According to r2SCAN+rVV10, cubic GaSb(111)A/rhombohedral BiI3(01-12) has an interfacial work of separation of 0.649 J/m², a shortest distance across the interface of 2.60 Å and an interfacial dipole of -0.273 eV.

According to r2SCAN+rVV10, cubic MgAg(100)/wurtz-stannite Cu2HgSiS4(110) has a shortest distance across the interface of 2.54 Å and an interfacial dipole of -0.715 eV.

At the r2SCAN+rVV10 level, tetragonal ZnGeP2(110)/orthorhombic YF3(010) shows an interfacial work of separation of 0.256 J/m², a shortest distance across the interface of 1.89 Å and an interfacial dipole of 0.370 eV.

According to r2SCAN+rVV10 with HSE06 band edges, orthorhombic SrBi2Ta2O9(110)/rhombohedral SrCN2(11-20) has a valence band offset Ev(film) − Ev(substrate) of -1.25 eV and a conduction band offset Ec(film) − Ec(substrate) of -1.92 eV.

According to r2SCAN+rVV10 with HSE06 band edges, rhombohedral MgTiO3(0001)/hexagonal WSe2(0001) has a valence band offset Ev(film) − Ev(substrate) of -1.49 eV and a conduction band offset Ec(film) − Ec(substrate) of 2.37 eV.

At the r2SCAN+rVV10 level, CdGaON (space group Pca2_1, No. 29) shows a bulk elastic modulus of 152 GPa.

According to r2SCAN+rVV10 with HSE06 band edges, Fd-3m Ge(100) on R-3m Al4C3(0001) has a valence band offset Ev(film) − Ev(substrate) of 1.30 eV and a conduction band offset Ec(film) − Ec(substrate) of -0.174 eV.

According to r2SCAN+rVV10 with HSE06 band edges, the 2D heterostructure WTeS/MoTe2 has a conduction band offset Ec(top layer) − Ec(bottom layer) of -0.586 eV.